DFT results

compound	space group	system	method	result
V9Te5Se3	P1	-	DFT (PBEsol)	average nearest-neighbor distance around Te (CN = 5) 2.712 angstrom
HfCuSi2	P4/nmm	(100) surface, 5.5 Å film	r2SCAN+SOC	E_surf 2.12 J m-2